Simulation summary

An In atom (bonded to 3 C, and to O of the surface) of intact adsorbed InEt3 on a-InGaZnO₄ with OH coverage of 6.9 nm⁻² (areal coverage of 0.86 per square nanometer) was studied in r²SCAN ΔSCF on r²SCAN+rVV10 geometries (remark: not checked against measurements; one small patch, and a learned potential made the glass; the surface is metastable, as it has a lower form), where its core-level In 3d5/2 binding-energy shift (relative to In bonded to 3 C in gaseous InEt3) equals -1.77 eV, its initial-state part of the In 3d5/2 shift (relative to In bonded to 3 C in gaseous InEt3) equals -0.85 eV and its final-state (screening) part of the In 3d5/2 shift (relative to In bonded to 3 C in gaseous InEt3) equals -0.92 eV.